Simulation summary

Task: estimate the r2SCAN molecular dynamics result for the recoil ejection of HfBr2 from the surface of initially bare monoclinic HfO2(-111), then modified (O replaced by 2 Br: 5.3 per nm²) (kick along the outward normal to the group HfBr2 as a whole, which has 3 Hf-Br and 1 Hf-O bonds to the surface and whose Hf lies 2.07 Å below the highest atom, 1.31 nm² cell at 0 K, one trajectory after a recoil of 12.2 eV, the departing fragment being the kicked atoms with any ligands that hung on them, less any that have broken away) (remark: may be off, as the trajectory didn't conserve energy well).
Answer: E_kin,n of the outgoing fragment at 20.04 fs 10.40 eV, E_kin,n of the outgoing fragment at 44.04 fs 7.03 eV, E_kin,n of the outgoing fragment at 71.81 fs 5.14 eV, E_kin,n of the outgoing fragment at 101.64 fs 3.08 eV, E_kin,n of the outgoing fragment at 139.95 fs 2.75 eV and E_kin,n of the outgoing fragment at 179.47 fs 2.71 eV